First-principles data

Crystal  Space group  Theory  Mean atomic volume [Å³ per atom]
Mo2Ru5  R-3m  DFT-PBEsol  14
SrNiH6  R-3m  r2SCAN+rVV10  9
CaCr2B6  Immm  DFT-r2SCAN  9
Ir4CuAl5  P4/mmm  PET-MAD-S 1.6 (machine-learned potential)  13
Cu2Ta3NbSb6  Fmm2  mBEEF  19
Sc3Rh2Ag  P4/mmm  PET-OMat-S (machine-learned potential)  18
Hf2Zr2C  C2/m  DFT-PBEsol  19
LaPbO  P4/nmm  SevenNet-0 (machine-learned potential)  25
TaAlCu4  F-43m  DFT-PBEsol  13
Zr5TaRu8AlGa  P2/m  DFT-r2SCAN  16
NbSn2S6  R-3  rVV10  23
Ca4Pt4Si3Ge  R3  DFT-PBEsol  21